DFT results

Calculations on an antimony atom occupying a niobium lattice site (Sb_Nb) (site 2 of 2) in Nb3SnS6 in P6_322 (1 of 12 replaced) with r²SCAN yield a lattice constant a of 5.895 Å, a lattice constant c of 14.38 Å, a mean distance from the doped site to its 6 nearest neighbours of 2.714 Å and a change in volume per atom of 1.596 %.